Calculated properties

Formula, System, Method, Remark, Result
β-Si3N4(0001) with NH2 and NH coverages of 6.0 and 6.0 nm⁻², "etch step (*N)2(*NH)SiH + HCl(g) → (*N)2(*NH)SiCl + H2(g) (HCl replacing H), 1.50 nm² cell", HSE06-D3(BJ)//r2SCAN+rVV10 with a CCSD(T) cluster correction, not checked against measurements, E(separated products) − E(separated reactants) -0.99 eV; reaction energy from separated reactants to adsorbed products -1.06 eV; desorption energy E_des of the volatile product 0.07 eV
the reaction SiF2CH3* → SiFCH3* + F* on Si-terminated HfSi(210) (axes b < c < a), -, RPBE//rev-vdW-DF2, not checked against measurements, ΔE_rxn (species adsorbed separately) -0.28 eV
"splitting of surface-bound SiClI into surface-bound SiCl and one iodine adatom on the silicon/titanium-terminated (131) face of C54 TiSi2 (a-axis shortest, c-axis longest)", -, rev-vdW-DF2, not checked against measurements, ΔE_rxn (species adsorbed separately) -0.03 eV
reaction Al(N(CH3)2)(C2H5)* → Al(N(CH3)2)* + C2H5* on Al-terminated D023-ZrAl3(110), -, rev-vdW-DF2, this method puts whole depositions too far uphill, ΔE_rxn (species adsorbed separately) 0.62 eV